Compound & Space group & Functional & Remark & ΔE$_{f}$ [eV/atom] \\
\hline
GeSiO$_{4}$ & P2$_{1}$/c, No. 14 & PBE+D3 & doubtful: it includes the strain energy of another functional's geometry & -2.17 \\